DFT results

formula; case; method; remark; E_vac − E_CBM [eV]
In2GaSe2S; nanosheet, -0.75% uniaxial strain along a shortest lattice vector; HSE06@PBE; -; 4.0
Mo2S3Se; nanosheet; PBEsol; doubtful; 3.8